Computed values

compound	space group	functional	result
PbGe3O8	C2/m	LDA	heat of formation -1.72 eV/atom
MgIr2Pb2	Pmmn, orthorhombic	PBEsol	bulk modulus B 118 GPa